Calculated properties

[ωB97X-D3(BJ)] transition state of the gas-phase protolysis Ti(N(CH3)2)3Cp + HCOOH → Ti(N(CH3)2)2(HCOO)Cp + HN(CH3)2, step 2 of 2 on the singlet surface: magnitude of the imaginary frequency = 77 cm-1, total Hirshfeld charge on the first reactant's atoms = 0.41 e
[DFT-r2SCAN] TaSi2 in P6222, free-standing 0.66 nm thick (0001) film, 3 atomic layers (remark: not checked against measurements): excess energy over the bulk crystal (0 K) = 0.682 eV/atom, excess energy per nominal surface area (0 K) = 2.48 J/m²
[DFT-r2SCAN] wurtzite gallium(III) nitride, Mg dopant on a Ga site paired with a Zn dopant on a Ga site (Mg_Ga–Zn_Ga), net magnetization 1 μB (q = -1), 0 μB (q = -2) (remark: the pair isn't bound at some charges; this method missed its lab check): transition level above valence band (-1/-2) = 0.71 eV, transition level below conduction band (-1/-2) = 1.65 eV
[PBEsol ΔSCF on r2SCAN+rVV10 geometries] amorphous HfO2 with a surface fluorine density of 6.7 nm⁻², surface Hf atom (bonded to 6 O, and to O of the adsorbate; 4.0 Å below the adsorbate-free surface's top heavy atom) beside intact adsorbed acetylacetone (enol), coverage = 0.84/nm2 (remark: its lab check passed, but had no case like this; one small patch, and a learned potential made the glass; the surface is metastable, as it has a lower form; less sure for a transition metal in a compound): core-level Hf 4f7/2 binding-energy shift (relative to the substrate's own line) = 0.03 eV
[TASK] P_In near the Al2O3/In-terminated InP(001) interface, site 3.0 Å inside InP from interface 1, where the upper (001) face of InP, terminated by cations, meets Al2O3, with 4 P nearest neighbours (remark: one site in one model; a metastable level in HSE06; includes a wider rearrangement of the stack; the same calculation in HSE06 missed its lab check): transition level above valence band of InP (+2/+1) = 0.57 eV
[binary-encounter-Bethe (BEB) theory on G0W0 levels//ωB97X-D3(BJ)] gaseous Ga(OMe), name: methoxogallium (remark: not checked against measurements): total electron-impact ionization cross section at 70 eV = 8.28 Å², total electron-impact ionization cross section at 100 eV = 8.20 Å², total electron-impact ionization cross section at 200 eV = 6.83 Å², total electron-impact ionization cross section at 500 eV = 4.31 Å², total electron-impact ionization cross section at 1000 eV = 2.73 Å²
[r2SCAN+rVV10] bixbyite-phase In2O3(111) after hydroxylation, with 3.4 OH/nm² in bridging positions, surface In atom (bonded to 5 O, and to O of the adsorbate; 1.3 Å below the adsorbate-free surface's top heavy atom) beside reacted acetylacetone (enol) (split into C5H7O2 (on In) and H (on O)), coverage = 0.56/nm2 (remark: other products may be lower): shortest bond length In-O = 2.10 Å, longest bond length In-O = 2.36 Å, bond length In-O (to the adsorbate) = 2.24 Å
[ωB97M-V//r2SCAN+rVV10] hydroxyl-covered α-Al2O3(0001) surface bearing 15.3 bridging OH groups nm⁻², reaction O-H* + Cu(acac)2 → O-Cu(acac)* + Hacac (first ligand exchange), 1.37 nm² surface cell (remark: r2SCAN+rVV10 missed its lab check on barriers; a lower path may exist; the saddle may be that of another motion): activation barrier (from the adsorbed state) = 1.51 eV, transition-state energy (relative to the separated reactants) = -0.49 eV, reverse barrier (from the adsorbed products) = 0.28 eV, overall barrier (largest rise from any state to a later one, desorption included) = 2.34 eV
[G0W0@ωB97X-D3(BJ)//ωB97X-D3(BJ)] gaseous Ru(acac)(CO), name: (acetylacetonato)(carbonyl)ruthenium (remark: not checked against measurements): binding energy of occupied level 1 (counted from the highest, with levels of like energy grouped) = 7.6 eV, binding energy of occupied level 2 (counted from the highest, with levels of like energy grouped) = 8.0 eV, binding energy of occupied level 3 (counted from the highest, with levels of like energy grouped) = 8.1 eV, binding energy of occupied level 4 (counted from the highest, with levels of like energy grouped) = 8.3 eV, binding energy of occupied level 5 (counted from the highest, with levels of like energy grouped) = 8.6 eV, binding energy of occupied level 6 (counted from the highest, with levels of like energy grouped) = 9.2 eV
[PBEsol on HSE06 geometries] zincite (zinc(II) oxide), Cu dopant on a Zn site paired with a N dopant on an O site (Cu_Zn–N_O), charge +3, spin 1/2, about Cs symmetry, nucleus: Cu with 2 O at 1.81 Å and 1 N at 1.88 Å, part of the defect, 1.88 Å from the atom with the most spin (remark: may be spin-contaminated): net spin on the atom (in its Voronoi cell) = -0.016 electrons
[transition-state theory on r2SCAN+rVV10 with PBEsol's prefactor] single Ti atom adsorbed at an A-type, square-microfaceted step of Rh(111) (remark: this method missed its lab check on barriers; the slab's magnetism may be an artefact; the prefactor is assumed, and may be tenfold off): rate per path of descending the step by exchange (25 °C) = 4.1e+06 s⁻¹, rate per path of descending the step by exchange (100 °C) = 6.2e+07 s⁻¹, rate per path of descending the step by exchange (250 °C) = 1.4e+09 s⁻¹, rate per path of descending the step by exchange (400 °C) = 7.7e+09 s⁻¹
[DFT (LDA)] monoclinic (P21/c) ZrO2 with La on 6.25% of the cation sites and Cl on 3.12% of the anion sites, stress-free, one quasi-random Zr30La2O62Cl2 cell (remark: not checked against measurements): shortest edge of the pseudocubic cell = 5.126 Å, middle edge of the pseudocubic cell = 5.233 Å, longest edge of the pseudocubic cell = 5.267 Å
[DFT-r2SCAN] melt-quenched amorphous InGaZnO4 (quench rate 270 K/ps), hydroxyl's H at interstitial H (charge -1; with two electrons trapped on metals) (remark: such values missed their lab check, which had only other elements; a learned potential made the glass; some sites may ionize in a larger cell; some sites aren't minima in HSE06; most sites include a lasting rearrangement of the glass; most sites are probably less stable than at charge +1): size of the quadrupole coupling C_Q of ²H (mean over 34 sites) = 0.245 MHz, size of the quadrupole coupling C_Q of ²H (lowest of 34 sites) = 0.106 MHz, size of the quadrupole coupling C_Q of ²H (highest of 34 sites) = 0.318 MHz, scatter (1σ) of the size of the quadrupole coupling C_Q of ²H (over 34 sites) = 0.052 MHz
[rev-vdW-DF2] reaction Hf(HN(CH3)2)(N(CH3)2)CpN* → Hf(N(CH3)2)CpN* + HN(CH3)2* on Hf/N-terminated HfN(100) (remark: this method missed its lab check; the barrier may be far too high, as the path may not begin at the reactant's lowest pose; no saddle, as the path falls straight to the products): energy of the proposed path's top above the adsorbed reactant = 0.78 eV
[HSE06 ΔSCF on r2SCAN+rVV10 geometries] bare β-Si3N4(0001), O atom (bonded to N, and to Si of the surface) of intact adsorbed N2O, coverage 0.67 per nm² (remark: its lab check passed, but had no case like this; the surface is metastable, as it has a lower form; less sure, as electrons probably drifted into a level that the hole pulls down): core-level O 1s binding energy (from the vacuum level of the adsorbate-free surface, calibrated to one measured line) = 538.77 eV
[DFT-r2SCAN] H_i in a-In-Al-Zn-O (In:Al:Zn = 3:1:2), 154-atom model no. 2 (remark: a learned potential made the glass; the activation energy is too high, to judge by measurements on In-Ga-Zn oxides): long-range migration barrier from the deepest site (charge +1) = 1.44 eV